Calculated properties

Q: What does r2SCAN+SOC give for a (11-20)-oriented surface of C2 In1 Nb4 P1 in #187 (6.4 Å thick film)?
A: The calculated bandgap is 0.00 eV.

Q: What does GGA-PBEsol give for a (100)-oriented surface of Al1 Cu2 Ni1 in #119 (3.6 Å thick film)?
A: The calculated bandgap is 0.00 eV.

Q: What does HSEsol give for a (100) film of Nb2In5 (about 10 Å thick, with Zn for the outermost In)?
A: The calculated bandgap is 0.00 eV.

Task: estimate the HSE result for Ba1 F1 Na1 Se1 in #129.
Answer: calculated bandgap 3.77 eV

Q: What does HSE give for a (11-20)-oriented surface of Be1 Mg1 Te4 Zn2 in #156 (10.6 Å thick film)?
A: The calculated bandgap is 2.96 eV.

Task: estimate the HSE12 result for a (010)-oriented surface of Cu1 Hg1 O2 in #12 (4.5 Å thick film).
Answer: calculated bandgap 1.66 eV

Q: What does PBEsol+DMFT give for Rh2 W1 in #69?
A: The calculated bandgap is 0.00 eV.

Q: What does HSEsol+SOC give for a film with its surfaces parallel to the (11-20) planes of radium oxide (RaO) (thickness t ≈ 12 Å)?
A: The calculated bandgap is 1.89 eV.

Task: estimate the HSEsol result for Co1 Fe4 Ir7 in #65 (remark: not the ground state).
Answer: calculated bandgap 0.00 eV

Task: estimate the r²SCAN result for a (110)-oriented surface of Mo1 Nb2 V1 in #225 (6.7 Å thick film).
Answer: calculated bandgap 0.00 eV

Task: estimate the GGA-PBEsol result for a (11-20)-oriented surface of Ba1 Fe1 I1 O6 in #149 (7.9 Å thick film) (remark: not the ground state; doubtful: the gap is so narrow that the bands may be crossed or inverted).
Answer: calculated bandgap 0.02 eV

Q: What does PBEsol+DMFT give for a (11-20)-oriented surface of Au1 Mn4 N2 Ni1 in #187 (4.2 Å thick film)?
A: The calculated bandgap is 0.00 eV.

Q: What does TM give for Pb4 S2 Se3 Sn1 in #8?
A: The calculated bandgap is 0.21 eV.

Task: estimate the rVV10 result for a 2D sheet of Pt1 S1 Se3 Zr1 in #8 (layer count 2).
Answer: calculated bandgap 0.32 eV

Task: estimate the HISS result for a (010)-oriented surface of Hg3 S1 Te2 in #36 (7.7 Å thick film).
Answer: calculated bandgap 1.67 eV

Q: What does r2SCAN+D3(BJ) give for Ba3PbO4 in P4mm?
A: The calculated bandgap is 2.39 eV.

Task: estimate the HSE12s result for a 2D sheet of F6 In1 Sc1 Sn1 in #143 (layer count 1).
Answer: calculated bandgap 4.78 eV

Q: What does rev-vdW-DF2 give for MoSeTe in P63mc?
A: The calculated bandgap is 0.64 eV.

Task: estimate the mBEEF result for a (101)-oriented surface of Pt1 Te1 in #131 (10.2 Å thick film).
Answer: calculated bandgap 0.00 eV
As measured, bulk Pt1 Te1 (orthorhombic) has a band gap of 0 eV (a metal, no gap).

Task: estimate the HSE result for a film with its surfaces parallel to the (001) planes of Au1 Cu2 Pd2 (~9 Å slab cut parallel to {110} of the tetragonal parent structure, with Pt occupying the outermost Pd sites).
Answer: calculated bandgap 0.00 eV

Q: What does r2SCAN+rVV10+SOC give for the (110) surface of Rb2CaBr4 in C2/m (8.2 Å film)?
A: The calculated bandgap is 4.65 eV.

Task: estimate the BLYP result for orthorhombic CaNbO<sub>3</sub>.
Answer: calculated bandgap 0.00 eV

Q: What does GGA-PBEsol give for a (100)-oriented surface of Br4 Cs2 Mg1 in #139 (13.4 Å thick film)?
A: The calculated bandgap is 3.32 eV.

Q: What does HSE12+SOC give for a (001)-oriented surface of Ca2 Sr1 Te3 in #71 (6.8 Å thick film)?
A: The calculated bandgap is 1.63 eV.